Calculated properties

1. Ga12O17 (No. 12): DFT-r2SCAN enthalpy of formation -2.00 eV atom⁻¹
2. rhodium (Rh) (No. 63): DFT-r2SCAN enthalpy of formation 0.08 eV atom⁻¹
3. Ga16NiCa7Se16S16 (No. 3): r2SCANh enthalpy of formation -1.16 eV atom⁻¹
4. Sr8K2Te9 (No. 10): vdW-DF-cx enthalpy of formation -1.61 eV atom⁻¹
5. HfCo2Ge (No. 194): DFT-r2SCAN enthalpy of formation -0.39 eV atom⁻¹
6. Ag3Nb4O12 (R3): DFT-r2SCAN enthalpy of formation -2.16 eV atom⁻¹
7. V14Mo14O76Te (P1): r2SCAN+rVV10 enthalpy of formation -2.20 eV atom⁻¹
8. PrCuGeH (P-3m1): DFT-r2SCAN enthalpy of formation -0.63 eV atom⁻¹
9. MgPS3F (No. 148): r2SCAN+rVV10 enthalpy of formation -1.21 eV atom⁻¹
10. Sc2Hg4Zn (P4/mmm): DFT-PBEsol enthalpy of formation -0.28 eV atom⁻¹
11. In4SbTe3 (No. 139): r2SCAN+rVV10 enthalpy of formation -0.34 eV atom⁻¹
12. MoLu2O6 (No. 15): DFT-r2SCAN enthalpy of formation -3.16 eV atom⁻¹
13. Ga5Os2Si (No. 1), no spin: DFT-r2SCAN enthalpy of formation -0.23 eV atom⁻¹
14. Ti4HgSe8I (No. 160): r2SCAN+rVV10 enthalpy of formation -1.04 eV atom⁻¹
15. Mo5N6 (No. 193): DFT (LDA) enthalpy of formation -0.87 eV atom⁻¹
16. WHf2Lu6C8 (No. 162): DFT-r2SCAN enthalpy of formation -0.56 eV atom⁻¹
17. Ta4C3Sb2 (No. 164): r2SCAN+rVV10 enthalpy of formation -0.49 eV atom⁻¹
18. LiBiO4H2 (No. 14): r2SCAN+D4 enthalpy of formation -1.27 eV atom⁻¹
19. LiZn2BS4 (I-42m): DFT-r2SCAN enthalpy of formation -0.94 eV atom⁻¹
20. ZrLu4N4 (No. 12): DFT-r2SCAN enthalpy of formation -1.80 eV atom⁻¹
21. tellurium trioxide (TeO3) (No. 204): DFT-r2SCAN enthalpy of formation -0.92 eV atom⁻¹ [experimental value: TeO3 (R-3c): formation enthalpy = -83.6 kcal/mol]
22. Mo3Ti2N6 (No. 193): DFT-r2SCAN enthalpy of formation -1.09 eV atom⁻¹
23. Mg8Cs2SbAs5 (No. 123): DFT-r2SCAN enthalpy of formation -0.78 eV atom⁻¹
24. ZnV (No. 67): DFT-r2SCAN enthalpy of formation -0.07 eV atom⁻¹
25. Sr16Hf7PoO32 (P2/m): DFT-r2SCAN enthalpy of formation -3.28 eV atom⁻¹
26. NaCl-type barium oxide: DFT (LDA) enthalpy of formation -2.83 eV atom⁻¹ [experimental value: formation enthalpy = -133.4 kcal/mol (heat of oxidation per mole of metal)]
27. SnKSiP2 (No. 12): r2SCAN+rVV10 enthalpy of formation -0.37 eV atom⁻¹
28. TlAsTeO6 (No. 163): DFT-r2SCAN enthalpy of formation -1.14 eV atom⁻¹
29. LaC6 (No. 194): r2SCAN+rVV10 enthalpy of formation -0.16 eV atom⁻¹
30. bismuth vanadate (BiVO4) (No. 154): DFT-r2SCAN enthalpy of formation -2.08 eV atom⁻¹
31. Gd2Hf2O7 (Pmm2): DFT-r2SCAN enthalpy of formation -3.80 eV atom⁻¹
32. zirconium diselenide (ZrSe2) (No. 186): optB86b-vdW enthalpy of formation -1.36 eV atom⁻¹